DFT results

According to r2SCAN+rVV10, a bilayer of PtSSe (S-Pt-Se from the bottom) with its upper layer shifted 5/12 of the cell's long diagonal from AbC CaB stacking (sites lettered from the bottom, anions in capitals, AbC AbC is at 1/3) (remark: not checked against measurements) has an energy relative to AbC AbC stacking of 19.03 meV per unit cell, an interlayer spacing between the facing atomic planes of 2.974 Å and an electrostatic potential step (vacuum above minus below) of 1242.9 mV.

At the rev-vdW-DF2 level, a bilayer of HfSSe (S-Hf-Se from the bottom) on SnS2 in AbC CaB stacking (sites lettered from the bottom, anions in capitals, strained to a common lattice) (remark: not checked against measurements; sensitive to the choice of valence shells) shows an energy relative to AbC AbC stacking of 77.46 meV per unit cell and an interlayer spacing between the facing atomic planes of 3.568 Å.

At the rev-vdW-DF2 level, a bilayer of PtSSe (Se-Pt-S from the bottom) on HfS2 in AbC CaB stacking (sites lettered from the bottom, anions in capitals, strained to a common lattice) (remark: not checked against measurements; sensitive to the choice of valence shells) shows an energy relative to AbC AbC stacking of 79.76 meV per unit cell and an interlayer spacing between the facing atomic planes of 3.614 Å.

At the LDA level, a bilayer of BiTeBr (Br-Bi-Te from the bottom) on BiTeBr (Te-Bi-Br from the bottom) midway between AbC AbC and AbC BcA stacking (sites lettered from the bottom, anions in capitals) (remark: not checked against measurements) shows an energy relative to AbC AbC stacking of 20.45 meV per unit cell and an interlayer spacing between the facing atomic planes of 2.947 Å.